First-principles data

* MnCd$_7$As$_{16}$ (No. 5), far pair: vdW-DF2 (remark: doubtful: the moment doesn't fit the electron count, so bands are partly filled on this k-mesh) M$_{tot}$ per cell 9.812 Bohr magnetons, largest atomic spin magnetic moment 4.131 Bohr magnetons
* MgCd$_2$Zn$_3$Te$_6$ (No. 25), arsenic incorporated on the tellurium sublattice (site 3 of 6), 1 in 12: r²SCAN (remark: doubtful) M$_{tot}$ per cell 0.407 Bohr magnetons, largest atomic spin magnetic moment 0.065 Bohr magnetons